Calculated properties

r²SCAN with half a core hole predicts that an O atom (neighbours Ga at 1.91 Å (which has 4 O), In at 2.21 Å (6 O), In at 2.21 Å (5 O), In at 2.25 Å (5 O)) in a-InGaO (In:Ga = 3:1) (pristine structure from quench run 8, 1 eV line broadening, absolute energy scale set by the measured peak of ZnO) (remark: not checked against measurements; a learned potential made the glass) has an O K-edge absorption cross section at the 1st of 2 peaks of 1.08 Mb and a cross section at the 2nd of 2 maxima in the O K-edge NEXAFS of 0.96 Mb.

r²SCAN with a full core hole gives an O atom (neighbours Ga at 1.86 Å (which has 4 O), Zn at 2.10 Å (5 O), In at 2.13 Å (6 O), In at 2.44 Å (5 O)) in amorphous In-Ga-Zn oxide (In:Ga:Zn = 3:2:1) (defect-free, quenched sample 2, 1 eV broadening, energy scale calibrated to ZnO's measured peak) (remark: not checked against measurements; a learned potential made the glass) an O K-edge absorption cross section at the 1st of 2 peaks of 1.12 Mb and a cross section at the 2nd of 2 maxima in the O K-edge NEXAFS of 0.85 Mb.

r²SCAN with a full core hole gives an O atom (neighbours Ga at 1.95 Å (which has 4 O), In at 2.23 Å (6 O), In at 2.24 Å (5 O), In at 2.35 Å (6 O); 2.42 Å from the defect) at an O vacancy (charge 0; the missing O was bonded to 2 In and 1 Ga; nearest metals In at 1.9 Å, In at 2.1 Å, Ga at 2.2 Å, In at 3.6 Å and In at 3.6 Å) in amorphous In-Ga oxide (In:Ga = 2:1) (1 eV broadening, energy scale calibrated to ZnO's measured peak) (remark: not checked against measurements; a learned potential made the glass; it may ionize in a larger cell) an O K-edge absorption cross section at the 1st of 3 peaks of 1.33 Mb, a cross section at the 2nd of 3 maxima in the O K-edge NEXAFS of 0.78 Mb and an O K-edge XANES intensity at the top of peak 3 of 3 (as a cross section) of 0.38 Mb.

r²SCAN with a full core hole predicts that an O atom (neighbours Ga at 1.75 Å (which has 4 O), Ga at 1.79 Å (5 O)) in amorphous Ga-Zn oxide (Ga:Zn = 5:1) (defect-free, quenched sample 4, 1 eV broadening, energy scale calibrated to ZnO's measured peak) (remark: not checked against measurements; a learned potential made the glass) has an O K-edge absorption cross section at the 1st of 4 peaks of 0.70 Mb, a cross section at the 2nd of 4 maxima in the O K-edge NEXAFS of 0.71 Mb, an O K-edge XANES intensity at the top of peak 3 of 4 (as a cross section) of 0.91 Mb and a peak absorption cross section σ_peak at the oxygen K edge (4th peak out of 4) of 0.43 Mb.

r²SCAN with half a core hole gives an O atom (neighbours Ga at 1.85 Å (which has 5 O), Ga at 1.87 Å (4 O), In at 2.27 Å (6 O)) in amorphous multicomponent oxide with In, Ga and Zn cations in a mole ratio of 1:4:1 (pristine structure from quench run 3, 1 eV line broadening, absolute energy scale set by the measured peak of ZnO) (remark: not checked against measurements; a learned potential made the glass) a σ_peak of the O K-edge absorption (single peak) of 0.99 Mb.

LAK with a full core hole on r²SCAN geometries gives an O atom (neighbours Zn at 1.96 Å (which has 4 O), Zn at 1.98 Å (4 O), In at 2.06 Å (5 O)) in amorphous InGaZnO4 of low density (5.53 g/cm³) (defect-free, quenched sample 5, 1 eV broadening, energy scale calibrated to ZnO's measured peak) (remark: not checked against measurements; a learned potential made the glass) an O K-edge absorption cross section at the 1st of 2 peaks of 0.78 Mb and a cross section at the 2nd of 2 maxima in the O K-edge NEXAFS of 0.61 Mb.

r²SCAN with half a core hole predicts that an O atom (neighbours Zn at 1.93 Å (which has 4 O), Zn at 2.01 Å (5 O), Zn at 2.04 Å (4 O), Zn at 2.08 Å (4 O)) in a-GaZnO (Ga:Zn = 1:5) (pristine structure from quench run 4, 1 eV line broadening, absolute energy scale set by the measured peak of ZnO) (remark: not checked against measurements; a learned potential made the glass) has an O K-edge absorption cross section at the 1st of 2 peaks of 1.15 Mb and a cross section at the 2nd of 2 maxima in the O K-edge NEXAFS of 0.78 Mb.

LAK with a full core hole on r²SCAN geometries predicts that an O atom (neighbours Ga at 1.83 Å (which has 4 O), Ga at 1.89 Å (4 O), Ga at 2.14 Å (5 O); 1.45 Å from the defect) at an O vacancy (charge +2; the missing O was bonded to 1 In and 2 Ga; nearest metals Ga at 1.7 Å, Ga at 2.3 Å, In at 2.5 Å, Ga at 3.0 Å and Ga at 3.2 Å) in a-InGaO (In:Ga = 1:5) (smeared by 1 eV, energy axis anchored to the peak position measured for ZnO) (remark: not checked against measurements; a learned potential made the glass) has an O K-edge absorption cross section at the 1st of 3 peaks of 1.34 Mb, a cross section at the 2nd of 3 maxima in the O K-edge NEXAFS of 0.55 Mb and an O K-edge XANES intensity at the top of peak 3 of 3 (as a cross section) of 0.55 Mb.

r²SCAN with a full core hole gives an O atom (neighbours Zn at 1.92 Å (which has 4 O), Zn at 1.95 Å (4 O), In at 2.09 Å (6 O); 3.96 Å from the defect) at an O vacancy (charge 0; the missing O was bonded to 2 In and 2 Zn; nearest metals In at 1.5 Å, Zn at 1.9 Å, In at 2.6 Å, Zn at 3.0 Å and Zn at 3.0 Å) in amorphous In-Zn oxide (In:Zn = 1:2) (1 eV broadening, energy scale calibrated to ZnO's measured peak) (remark: not checked against measurements; a learned potential made the glass) an O K-edge absorption cross section at the 1st of 3 peaks of 0.92 Mb, a cross section at the 2nd of 3 maxima in the O K-edge NEXAFS of 0.69 Mb and an O K-edge XANES intensity at the top of peak 3 of 3 (as a cross section) of 0.47 Mb.

r²SCAN with half a core hole gives an O atom (neighbours Ga at 1.77 Å (which has 4 O), Zn at 1.88 Å (4 O), Zn at 1.97 Å (4 O)) in amorphous multicomponent oxide with In, Ga and Zn cations in a mole ratio of 2:1:3 (pristine structure from quench run 2, 1 eV line broadening, absolute energy scale set by the measured peak of ZnO) (remark: not checked against measurements; a learned potential made the glass) an O K-edge absorption cross section at the 1st of 2 peaks of 1.18 Mb and a cross section at the 2nd of 2 maxima in the O K-edge NEXAFS of 0.71 Mb.

LAK with a full core hole on r²SCAN geometries predicts that an O atom (neighbours Zn at 2.02 Å (which has 4 O), Ga at 2.07 Å (5 O), Zn at 2.10 Å (4 O), In at 2.21 Å (5 O); 3.83 Å from the defect) at an O vacancy (charge +2; the missing O was bonded to 4 Zn; nearest metals Zn at 2.0 Å, Zn at 2.1 Å, Zn at 2.1 Å, Zn at 2.3 Å and Ga at 3.3 Å) in amorphous multicomponent oxide with In, Ga and Zn cations in a mole ratio of 5:1:6 (smeared by 1 eV, energy axis anchored to the peak position measured for ZnO) (remark: not checked against measurements; a learned potential made the glass) has an O K-edge absorption cross section at the 1st of 6 peaks of 0.64 Mb, a cross section at the 2nd of 6 maxima in the O K-edge NEXAFS of 0.79 Mb, an O K-edge XANES intensity at the top of peak 3 of 6 (as a cross section) of 0.71 Mb, a peak absorption cross section σ_peak at the oxygen K edge (4th peak out of 6) of 0.67 Mb, a peak absorption cross section σ_peak at the oxygen K edge (5th peak out of 6) of 0.71 Mb and a peak absorption cross section σ_peak at the oxygen K edge (6th peak out of 6) of 0.36 Mb.

r²SCAN with half a core hole predicts that an O atom (neighbours Ga at 1.84 Å (which has 4 O), Ga at 1.89 Å (4 O), Ga at 1.90 Å (4 O)) in amorphous Ga-Zn oxide (Ga:Zn = 1:2) (defect-free, quenched sample 2, 1 eV broadening, energy scale calibrated to ZnO's measured peak) (remark: not checked against measurements; a learned potential made the glass) has an O K-edge absorption cross section at the 1st of 2 peaks of 0.98 Mb and a cross section at the 2nd of 2 maxima in the O K-edge NEXAFS of 1.61 Mb.

LAK with a full core hole on r²SCAN geometries gives an O atom (neighbours Ga at 1.87 Å (which has 4 O), Zn at 2.19 Å (4 O), In at 2.31 Å (5 O), In at 2.35 Å (5 O); 2.79 Å from the defect) at an O vacancy (charge +2; the missing O was bonded to 3 In and 1 Zn; nearest metals In at 2.4 Å, In at 2.4 Å, In at 2.4 Å, Zn at 2.9 Å and In at 3.2 Å) in amorphous multicomponent oxide with In, Ga and Zn cations in a mole ratio of 3:1:2 (smeared by 1 eV, energy axis anchored to the peak position measured for ZnO) (remark: not checked against measurements; a learned potential made the glass) an O K-edge absorption cross section at the 1st of 3 peaks of 1.06 Mb, a cross section at the 2nd of 3 maxima in the O K-edge NEXAFS of 0.47 Mb and an O K-edge XANES intensity at the top of peak 3 of 3 (as a cross section) of 0.50 Mb.

LAK with a full core hole on r²SCAN geometries gives an O atom (neighbours Zn at 1.83 Å (which has 3 O), Ga at 1.86 Å (4 O), Ga at 1.91 Å (4 O); 3.4 Å from the defect) at an O vacancy (charge +2; the missing O was bonded to 2 In and 2 Zn; nearest metals Zn at 1.8 Å, In at 2.3 Å, In at 2.3 Å, Zn at 2.8 Å and Ga at 3.3 Å) in amorphous multicomponent oxide with In, Ga and Zn cations in a mole ratio of 1:1:2 (smeared by 1 eV, energy axis anchored to the peak position measured for ZnO) (remark: not checked against measurements; a learned potential made the glass) an O K-edge absorption cross section at the 1st of 2 peaks of 1.19 Mb and a cross section at the 2nd of 2 maxima in the O K-edge NEXAFS of 0.96 Mb.

r²SCAN with a full core hole predicts that an O atom (neighbours Ga at 1.90 Å (which has 5 O), Zn at 1.99 Å (4 O), Zn at 2.01 Å (4 O), Zn at 2.03 Å (4 O)) in amorphous Ga-Zn oxide (Ga:Zn = 2:1) (defect-free, quenched sample 6, 1 eV broadening, energy scale calibrated to ZnO's measured peak) (remark: not checked against measurements; a learned potential made the glass) has an O K-edge absorption cross section at the 1st of 3 peaks of 1.24 Mb, a cross section at the 2nd of 3 maxima in the O K-edge NEXAFS of 0.67 Mb and an O K-edge XANES intensity at the top of peak 3 of 3 (as a cross section) of 0.59 Mb.

LAK with a full core hole on r²SCAN geometries gives an O atom (neighbours Ga at 1.90 Å (which has 4 O), In at 2.09 Å (5 O), In at 2.22 Å (6 O), In at 2.43 Å (6 O); 2.0 Å from the defect) at an O vacancy (charge +2; the missing O was bonded to 2 In and 1 Ga; nearest metals Ga at 1.7 Å, In at 2.1 Å, In at 2.3 Å, In at 3.2 Å and Ga at 3.3 Å) in amorphous multicomponent oxide with In, Ga and Zn cations in a mole ratio of 3:1:1 (smeared by 1 eV, energy axis anchored to the peak position measured for ZnO) (remark: not checked against measurements; a learned potential made the glass) an O K-edge absorption cross section at the 1st of 2 peaks of 1.21 Mb and a cross section at the 2nd of 2 maxima in the O K-edge NEXAFS of 0.77 Mb.

r²SCAN with half a core hole predicts that an O atom (neighbours Zn at 1.90 Å (which has 4 O), Zn at 1.91 Å (4 O), Zn at 1.96 Å (4 O), In at 2.17 Å (6 O)) in a-InZnO (In:Zn = 1:3) (pristine structure from quench run 5, 1 eV line broadening, absolute energy scale set by the measured peak of ZnO) (remark: not checked against measurements; a learned potential made the glass) has an O K-edge absorption cross section at the 1st of 4 peaks of 1.10 Mb, a cross section at the 2nd of 4 maxima in the O K-edge NEXAFS of 1.17 Mb, an O K-edge XANES intensity at the top of peak 3 of 4 (as a cross section) of 0.54 Mb and a peak absorption cross section σ_peak at the oxygen K edge (4th peak out of 4) of 0.53 Mb.

LAK with a full core hole on r²SCAN geometries gives an O atom (neighbours Ga at 1.84 Å (which has 4 O), Ga at 1.84 Å (4 O), Ga at 1.89 Å (5 O)) in amorphous In-Ga oxide (In:Ga = 1:2) (defect-free, quenched sample 3, 1 eV broadening, energy scale calibrated to ZnO's measured peak) (remark: not checked against measurements; a learned potential made the glass) an O K-edge absorption cross section at the 1st of 2 peaks of 1.30 Mb and a cross section at the 2nd of 2 maxima in the O K-edge NEXAFS of 0.32 Mb.

r²SCAN with half a core hole gives an O atom (neighbours Ga at 1.83 Å (which has 5 O), Ga at 1.89 Å (5 O), In at 2.24 Å (6 O)) in amorphous multicomponent oxide with In, Ga and Zn cations in a mole ratio of 1:2:1 (pristine structure from quench run 8, 1 eV line broadening, absolute energy scale set by the measured peak of ZnO) (remark: not checked against measurements; a learned potential made the glass) an O K-edge absorption cross section at the 1st of 2 peaks of 0.85 Mb and a cross section at the 2nd of 2 maxima in the O K-edge NEXAFS of 1.21 Mb.

r²SCAN with a full core hole gives an O atom (of a hydroxyl; neighbours Ga at 1.83 Å (which has 4 O), Zn at 2.00 Å (4 O); H at 1.035 Å; 1.04 Å from the defect) at interstitial H (charge +1; as a hydroxyl; nearest metals Ga at 2.3 Å, Zn at 2.3 Å, Ga at 2.4 Å, Ga at 2.6 Å and Zn at 2.8 Å) in a-GaZnO (Ga:Zn = 1:1) (smeared by 1 eV, energy axis anchored to the peak position measured for ZnO) (remark: not checked against measurements; a learned potential made the glass) an O K-edge absorption cross section at the 1st of 2 peaks of 0.98 Mb and a cross section at the 2nd of 2 maxima in the O K-edge NEXAFS of 1.48 Mb.

r²SCAN with a full core hole gives an O atom (neighbours Ga at 1.94 Å (which has 4 O), Zn at 1.98 Å (4 O), Ga at 1.99 Å (6 O); 2.19 Å from the defect) at an O vacancy (charge 0; the missing O was bonded to 3 Ga; nearest metals Ga at 1.6 Å, Ga at 2.5 Å, Zn at 2.6 Å, Ga at 2.6 Å and Ga at 3.3 Å) in amorphous multicomponent oxide with In, Ga and Zn cations in a mole ratio of 1:3:2 (smeared by 1 eV, energy axis anchored to the peak position measured for ZnO) (remark: not checked against measurements; a learned potential made the glass) an O K-edge absorption cross section at the 1st of 3 peaks of 1.15 Mb, a cross section at the 2nd of 3 maxima in the O K-edge NEXAFS of 0.78 Mb and an O K-edge XANES intensity at the top of peak 3 of 3 (as a cross section) of 0.79 Mb.

r²SCAN with a full core hole predicts that an O atom (neighbours Zn at 2.00 Å (which has 4 O), In at 2.07 Å (6 O), In at 2.15 Å (6 O), Zn at 2.16 Å (5 O)) in a-InZnO (In:Zn = 2:1) (pristine structure from quench run 8, 1 eV line broadening, absolute energy scale set by the measured peak of ZnO) (remark: not checked against measurements; a learned potential made the glass) has an O K-edge absorption cross section at the 1st of 3 peaks of 0.75 Mb, a cross section at the 2nd of 3 maxima in the O K-edge NEXAFS of 0.96 Mb and an O K-edge XANES intensity at the top of peak 3 of 3 (as a cross section) of 0.33 Mb.

r²SCAN with half a core hole predicts that an O atom (neighbours Ga at 1.97 Å (which has 5 O), Zn at 2.06 Å (5 O), In at 2.17 Å (6 O), In at 2.20 Å (5 O)) in amorphous multicomponent oxide with In, Ga and Zn cations in a mole ratio of 4:2:3 (pristine structure from quench run 6, 1 eV line broadening, absolute energy scale set by the measured peak of ZnO) (remark: not checked against measurements; a learned potential made the glass) has an O K-edge absorption cross section at the 1st of 3 peaks of 1.07 Mb, a cross section at the 2nd of 3 maxima in the O K-edge NEXAFS of 0.80 Mb and an O K-edge XANES intensity at the top of peak 3 of 3 (as a cross section) of 0.90 Mb.

LAK with a full core hole on r²SCAN geometries gives an O atom (neighbours Zn at 1.92 Å (which has 4 O), Zn at 2.04 Å (4 O), Ga at 2.08 Å (4 O), In at 2.12 Å (5 O); 2.49 Å from the defect) at an O vacancy (charge 0; the missing O was bonded to 2 Ga and 2 Zn; nearest metals Ga at 1.5 Å, Ga at 1.6 Å, Zn at 2.5 Å, Zn at 2.8 Å and Zn at 3.3 Å) in amorphous multicomponent oxide with In, Ga and Zn cations in a mole ratio of 1:1:4 (smeared by 1 eV, energy axis anchored to the peak position measured for ZnO) (remark: not checked against measurements; a learned potential made the glass; includes a lasting rearrangement of the glass) an O K-edge absorption cross section at the 1st of 2 peaks of 0.95 Mb and a cross section at the 2nd of 2 maxima in the O K-edge NEXAFS of 0.65 Mb.

LAK with a full core hole on r²SCAN geometries predicts that an O atom (neighbours Zn at 2.00 Å (which has 4 O), Zn at 2.00 Å (3 O), Zn at 2.14 Å (4 O), In at 2.22 Å (6 O); 3.25 Å from the defect) at an O vacancy (charge 0; the missing O was bonded to 4 Zn; nearest metals Zn at 1.6 Å, Zn at 1.8 Å, Zn at 1.8 Å, Zn at 2.2 Å and Zn at 2.7 Å) in a-InZnO (In:Zn = 1:5) (smeared by 1 eV, energy axis anchored to the peak position measured for ZnO) (remark: not checked against measurements; a learned potential made the glass; it may ionize in a larger cell) has an O K-edge absorption cross section at the 1st of 3 peaks of 0.88 Mb, a cross section at the 2nd of 3 maxima in the O K-edge NEXAFS of 0.81 Mb and an O K-edge XANES intensity at the top of peak 3 of 3 (as a cross section) of 0.53 Mb.